DFT results

Calculations on Cs3Rb5O4 (Cm) (Cm order with 42% unlike pairs) with PBEsol yield an energy relative to the Cm ordering with 58% unlike pairs of 0.537 meV per atom. With r2SCAN, we obtain for Mg2Zn2S3Se (P1) (P1 order with 50% unlike pairs) an energy relative to the Cm ordering with 58% unlike pairs of 13.86 meV per atom. Calculations on MgTe2Zn (Pm) with PET-OMat-S (machine-learned potential) yield an energy relative to the Cm ordering with 58% unlike pairs of 3.482 meV per atom. Calculations on GaInSb2 (Pm) with LDA yield an energy relative to the Cm ordering with 58% unlike pairs of 5.157 meV per atom. With LDA, we obtain for CdO2Zn (Cm) (ordered Cm structure with 50% unlike-atom pairs) (remark: doubtful: it includes the strain energy of another functional's geometry) an energy relative to the Cm ordering with 58% unlike pairs of 22.28 meV per atom.